Calculated properties

Task: estimate the HSE06 ΔSCF on r²SCAN geometries result for the Zr_Y-O_i associate in cubic Y2O3 (charge -1, on the Y site with 6 O at 2.25 to 2.33 Å, atom: O with 1 Zr at 2.06 Å, 3 Y at 2.26 to 2.29 Å and 4 O at 2.51 to 2.65 Å, part of the defect) (remark: such values missed their lab check).
Answer: core-level O 1s binding-energy shift (relative to the perfect crystal) -0.74 eV

Q: What does r²SCAN ΔSCF on HSE06 geometries give for an O atom (bonded to 3 Hf at 2.01 to 2.15 Å; 1.7 Å from the defect's centre; 0.8 Å into the amorphous HfO2 from the SiO2/HfO2 interface nearest the channel's upper face) at an O vacancy (charge +2; 0.6 Å into the amorphous SiO2 from the SiO2/HfO2 interface nearest the channel's upper face) in a stack of film of HfO2 on SiO2-covered Si(110) (remark: atoms' shifts narrowly missed their lab check; one small model of the interface; includes a wider rearrangement of the stack; a final state kept from drawing electrons into an empty level)?
A: The core-level O 1s binding-energy shift (relative to the same atom without the defect) is 1.00 eV.

Q: What does r²SCAN ΔSCF on HSE06 geometries give for an O atom (bonded to 1 H at 0.97 Å, 1 Ga at 1.90 Å and 1 In at 2.21 Å; bonded to the added H; 6.3 Å into the amorphous In3GaZn2O8 from the interface) at W on In's site with added H (charge +4; 4.5 Å into the amorphous In3GaZn2O8 from the interface) in a stack of HfO2 on In3GaZn2O8 (both amorphous) (remark: atoms' shifts narrowly missed their lab check; one small model of the interface; includes a wider rearrangement of the stack)?
A: The core-level O 1s binding-energy shift (relative to the same atom without the defect) is 2.82 eV.

Task: estimate the PBEsol ΔSCF on r²SCAN geometries result for an O atom (bonded to 2 Hf at 2.01 to 2.18 Å and 1 Ta at 2.03 Å; 2.2 Å from the defect's centre; 2.1 Å into the amorphous HfO2 from the electrode's outer plane) at interstitial H (1.8 Å into the amorphous HfO2 from the electrode's outer plane) in a stack of amorphous HfO2 between TaN(001) electrodes with 4.8 more O per nm² (remark: atoms' shifts narrowly missed their lab check; one small model of the interface; the stack has a lower, rebuilt form).
Answer: core-level O 1s binding-energy shift (relative to the same atom without the defect) -0.28 eV, initial-state part of the O 1s shift (relative to the same atom without the defect) -0.32 eV and final-state (screening) part of the O 1s shift (relative to the same atom without the defect) 0.04 eV

Q: What does HSE06 ΔSCF give for an O atom (bonded to 2 Si at 1.63 to 1.65 Å with an angle of 124°; 2.6 Å from the defect's centre; 5.9 Å into the amorphous SiO2 from the interface) at an O vacancy (charge 0; 3.4 Å into the amorphous SiO2 from the interface) in a stack of SiO2/Si(110) interface (remark: atoms' shifts narrowly missed their lab check; one small model of the interface)?
A: The core-level O 1s binding-energy shift (relative to the mean line inside the amorphous SiO2 without the defect) is -0.27 eV.

Task: estimate the r²SCAN ΔSCF result for the Be_Ga-Ti_Ga associate in beta-Ga2O3 (space group C2/m) (charge 0, on the Ga site with 4 O at 1.84 to 1.87 Å and the Ga site with 6 O at 1.94 to 2.08 Å, atom: O with 1 Ti at 1.81 Å, 1 Be at 1.87 Å and 1 Ga at 2.03 Å, 1.8 Å from the defect) (remark: such values missed their lab check).
Answer: core-level O 1s binding-energy shift (relative to the same site in the perfect crystal) -0.13 eV, core-level O 1s binding-energy shift (relative to the mean over O's sites in the perfect crystal) -0.36 eV, initial-state part of the O 1s shift (relative to the same site in the perfect crystal) 0.24 eV and final-state (screening) part of the O 1s shift (relative to the same site in the perfect crystal) -0.37 eV

Task: estimate the r²SCAN ΔSCF on HSE06 geometries result for an O atom (bonded to 1 Zn at 1.94 Å and 3 In at 2.13 to 2.21 Å; 3.2 Å from the defect's centre; 3.0 Å into the amorphous InGaZnO4 from the interface) at an O vacancy with added N (charge -1; 0.1 Å into the amorphous InGaZnO4 from the interface) in a stack of Al2O3 on InGaZnO4 (both amorphous) (remark: atoms' shifts narrowly missed their lab check; one small model of the interface; includes a wider rearrangement of the stack).
Answer: core-level O 1s binding-energy shift (relative to the mean line inside the amorphous InGaZnO4 without the defect) -0.44 eV

Task: estimate the HSE06 ΔSCF on r²SCAN+rVV10 geometries result for an O atom (bonded to 2 O) of intact adsorbed O3 on clean (10-10) surface of β-Si3N4 (0.76 nm⁻² coverage) (remark: not checked against measurements; a bond of the surface opens; less sure, as electrons probably drifted into a level that the hole pulls down).
Answer: core-level O 1s binding-energy shift (relative to O bonded to 2 O in gaseous O3) -7.00 eV

Q: What does HSE06 ΔSCF give for an O atom (bonded to 3 Hf at 2.06 to 2.56 Å and 1 Zn at 2.13 Å; 2.2 Å from the defect's centre; 1.6 Å into the amorphous HfO2 from the interface) at an O vacancy (charge +2; 3.3 Å into the amorphous HfO2 from the interface) in a stack of HfO2 on InGaZnO4 (both amorphous) (remark: atoms' shifts narrowly missed their lab check; one small model of the interface)?
A: The core-level O 1s binding-energy shift (relative to the same atom without the defect) is 0.57 eV.

Q: What does r²SCAN ΔSCF give for the Ga_Hf-N_O associate in HfZrO4 (space group Pc) (polar orthorhombic phase, Hf and Zr in alternate (001) planes, charge +2, on the O site with 2 Hf at 2.12 to 2.24 Å and 2 Zr at 2.15 to 2.26 Å, atom: O with 1 N at 1.47 Å, 1 Hf at 2.25 Å and 2 Zr at 2.26 to 2.30 Å, 1.5 Å from the defect) (remark: such values missed their lab check)?
A: The core-level O 1s binding-energy shift (relative to the same site in the perfect crystal) is 2.24 eV, the core-level O 1s binding-energy shift (relative to the mean over O's sites in the perfect crystal) is 2.46 eV, the initial-state part of the O 1s shift (relative to the same site in the perfect crystal) is 2.21 eV and the final-state (screening) part of the O 1s shift (relative to the same site in the perfect crystal) is 0.03 eV.

Q: What does LAK ΔSCF on r²SCAN geometries give for an O atom (neighbours Ga at 1.79 Å (which has 4 O), Ga at 1.84 Å (4 O), Ga at 1.95 Å (6 O); 3.03 Å from the defect) at an O vacancy holding one H (charge +1; as H on metal; the missing O was bonded to 4 Ga; nearest metals Ga at 1.9 Å, Ga at 2.1 Å, Ga at 2.5 Å, Ga at 2.7 Å and Ga at 3.0 Å) in a-InGaO (In:Ga = 1:5) (remark: not checked against measurements; a learned potential made the glass; the structure isn't a minimum in HSE06; includes a lasting rearrangement of the glass; without the cell's charged background, about 0.2 eV higher per unit of positive charge)?
A: The core-level O 1s binding-energy shift (relative to its element's mean in the defect-free film) is -0.05 eV.

Q: What does r²SCAN ΔSCF give for an O atom (neighbours Ga at 1.81 Å (which has 3 O), Zn at 1.95 Å (4 O), In at 2.14 Å (5 O); 1.96 Å from the defect) at an O vacancy holding one H (charge +1; as H on metal; the missing O was bonded to 1 In, 2 Ga and 1 Zn; nearest metals Ga at 1.8 Å, Zn at 2.2 Å, In at 2.4 Å, Ga at 3.1 Å and Zn at 3.5 Å) in amorphous In-Ga-Zn oxide (In:Ga:Zn = 2:3:1) (remark: not checked against measurements; a learned potential made the glass; includes a lasting rearrangement of the glass; without the cell's charged background, about 0.2 eV higher per unit of positive charge)?
A: The core-level O 1s binding-energy shift (relative to its element's mean in the defect-free film) is -0.21 eV.